{"formula": "WF on Si-terminated tetragonal WSi2(112) with 9.6 preadsorbed O atoms per nm²", "case": "slab area 1.24 × 10⁻¹⁴ cm² per cell", "xc": "rev-vdW-DF2", "remark": "the surface itself rearranges; the layer rearranges into a lower form than its reference; an adsorbed state may be short-lived; the search may have missed a lower arrangement of the layer; may include a further rebuilding of the surface", "adsorbate net charge from Bader charge analysis [e]": 0.03, "adsorption-induced work function shift Δφ [eV]": 0.32, "top harmonic vibrational frequency of the adsorbed species [1/cm]": 634}
{"formula": "atomic hydrogen adsorbed on the Mo(321) surface at a cyclopentadienyl precoverage of 2.4 nm⁻²", "case": "slab area 1.67 × 10⁻¹⁴ cm² per cell", "xc": "rev-vdW-DF2", "remark": "the layer has a lower arrangement that the search missed", "adsorbate net charge from Bader charge analysis [e]": -0.46, "adsorption-induced work function shift Δφ [eV]": 0.00, "top harmonic vibrational frequency of the adsorbed species [1/cm]": 1164}
{"formula": "F-precovered Ir(211) (12.8 F per nm²) with adsorbed SiH3", "case": "slab area 1.09 × 10⁻¹⁴ cm² per cell", "xc": "rev-vdW-DF2", "remark": "the layer rearranges into a higher form than its reference, and a lower one may exist; a pose with a barely broken bond is lower; an adsorbed state may be short-lived", "adsorbate net charge from Bader charge analysis [e]": 1.24, "adsorption-induced work function shift Δφ [eV]": -0.70, "top harmonic vibrational frequency of the adsorbed species [1/cm]": 2214}
{"formula": "AlH(CH3) adsorbed on an aluminum-terminated RuAl(100) slab precovered with 5.6 chlorine atoms per nm²", "case": "slab area 1.07 × 10⁻¹⁴ cm² per cell", "xc": "rev-vdW-DF2", "remark": "the search may have missed a lower arrangement of the layer", "adsorbate net charge from Bader charge analysis [e]": 0.58, "adsorption-induced work function shift Δφ [eV]": -0.34, "top harmonic vibrational frequency of the adsorbed species [1/cm]": 3008}